Formula	Symmetry	Theory	Compression modulus [GPa]
Y3NiZn2Al3	P-62m, No. 189	r2SCAN	85
EuHgGeSe4	Ama2, No. 40	r2SCAN+rVV10	38
SrCuZnGa2	I-4m2, No. 119	r2SCAN	65
BaMgAgSn2	I-4m2, No. 119	r2SCAN	47
La2In3Ge3	Pmmm	r2SCAN	63
Sr8SnBi5	I-4, No. 82	r2SCAN+rVV10	31
C12H18	P-1	r2SCAN+rVV10	13
CaLaPtCu	Amm2	r2SCAN	61
TiNbRh2	P4/mmm, No. 123	r2SCAN	222
NbV2Se4	C2/m, No. 12	r2SCAN	73
SrCaCu2Zn2	P-3m1, No. 164	r2SCAN	48
Ti3ZnIn	C2/m, No. 12	r2SCAN	103
TlIn5Se7	P21/m, No. 11	r2SCAN+rVV10	42
YbRhB4	Pbam	r2SCAN	214
Cs3SiF7	P4/mbm	r2SCAN	28
fluorite-type PtSn2	-	r2SCAN	106